First-principles data

Q: What does r2SCAN give for TaNi$_7$Pt$_4$ (P-1, triclinic)?
A: The ⟨V$_{Bader}$⟩(Ta) is 11.8 Å3, the ⟨V$_{Bader}$⟩(Ni) is 10.7 Å3 and the ⟨V$_{Bader}$⟩(Pt) is 16.8 Å3.

Task: estimate the r2SCAN result for Zr2NbAl (P4/mmm).
Answer: ⟨V$_{Bader}$⟩(Zr) 17.5 Å3, ⟨V$_{Bader}$⟩(Nb) 22.8 Å3 and ⟨V$_{Bader}$⟩(Al) 22.0 Å3

Task: estimate the r2SCAN result for YNiSiC (P4/nmm).
Answer: ⟨V$_{Bader}$⟩(Y) 13.8 Å3, ⟨V$_{Bader}$⟩(Ni) 14.0 Å3, ⟨V$_{Bader}$⟩(Si) 11.6 Å3 and ⟨V$_{Bader}$⟩(C) 18.1 Å3

Q: What does r2SCAN+U give for CoSc$_2$IrO$_8$ (Cmmm, orthorhombic)?
A: The ⟨V$_{Bader}$⟩(Co) is 8.3 Å3, the ⟨V$_{Bader}$⟩(Sc) is 8.3 Å3, the ⟨V$_{Bader}$⟩(Ir) is 10.1 Å3 and the ⟨V$_{Bader}$⟩(O) is 12.6 Å3.

Q: What does r2SCAN give for HfNiP (P-6m2, hexagonal)?
A: The ⟨V$_{Bader}$⟩(Hf) is 13.0 Å3, the ⟨V$_{Bader}$⟩(Ni) is 13.1 Å3 and the ⟨V$_{Bader}$⟩(P) is 16.9 Å3.

Q: What does r2SCAN give for La$_3$TiO$_4$Cl$_5$ (Pnma, orthorhombic)?
A: The ⟨V$_{Bader}$⟩(La) is 19.4 Å3, the ⟨V$_{Bader}$⟩(Ti) is 7.6 Å3, the ⟨V$_{Bader}$⟩(O) is 13.7 Å3 and the ⟨V$_{Bader}$⟩(Cl) is 26.5 Å3.

Task: estimate the r2SCAN+rVV10 result for AgSb$_2$Se$_4$ (C2/m, monoclinic).
Answer: ⟨V$_{Bader}$⟩(Ag) 18.9 Å3, ⟨V$_{Bader}$⟩(Sb) 21.1 Å3 and ⟨V$_{Bader}$⟩(Se) 29.7 Å3

Q: What does r2SCAN give for NaY(CN2)2 (Pbcn)?
A: The ⟨V$_{Bader}$⟩(Na) is 9.0 Å3, the ⟨V$_{Bader}$⟩(Y) is 13.1 Å3, the ⟨V$_{Bader}$⟩(C) is 7.3 Å3 and the ⟨V$_{Bader}$⟩(N) is 19.4 Å3.

Task: estimate the r2SCAN+U result for Li$_4$Ni$_5$O$_{10}$ (P-1, triclinic).
Answer: ⟨V$_{Bader}$⟩(Li) 2.9 Å3, ⟨V$_{Bader}$⟩(Ni) 7.3 Å3 and ⟨V$_{Bader}$⟩(O) 11.8 Å3

Q: What does r2SCAN give for Pm4N2S3 (C2/m)?
A: The ⟨V$_{Bader}$⟩(Pm) is 18.9 Å3, the ⟨V$_{Bader}$⟩(N) is 19.1 Å3 and the ⟨V$_{Bader}$⟩(S) is 32.1 Å3.

Q: What does r2SCAN give for CsCl-type LiAg (Pm-3m, cubic)?
A: The ⟨V$_{Bader}$⟩(Li) is 3.4 Å3 and the ⟨V$_{Bader}$⟩(Ag) is 27.6 Å3.

Q: What does r2SCAN give for BaAu$_6$Sn$_4$ (P-6, hexagonal)?
A: The ⟨V$_{Bader}$⟩(Ba) is 26.8 Å3, the ⟨V$_{Bader}$⟩(Au) is 25.0 Å3 and the ⟨V$_{Bader}$⟩(Sn) is 22.0 Å3.